Calculations on Cr3Hf4 in I4/mmm with PBEsol yield a net magnetization of 0.21 μB/atom.
Calculations on Ta2Ag9Ni in I4/mmm (I4/mmm order with 67% unlike pairs) with MACE-MPA-0 (machine-learned potential) yield a Voigt–Reuss–Hill shear modulus of 31.84 GPa, a VRH Young's modulus of 87.02 GPa, a highest phonon frequency at q = 0 for the cell used in the calculation of 167.1 cm^-1, a total-energy difference E − E(ordered P4/mmm) of 32.27 meV per atom, a Hill-averaged Poisson ratio of 0.366 and a longitudinal acoustic velocity (polycrystalline average) of 3.708 km/s.